Calculated properties

crystal, symmetry, method, E_form [eV/atom]
ordered Hf₀.₅Zr₀.₅N, #12, SevenNet-l3i5 (machine-learned potential), -1.72
InAl₃P₂AsSb, #6, PET-OMat-S+D3(BJ) (machine-learned potential), -0.28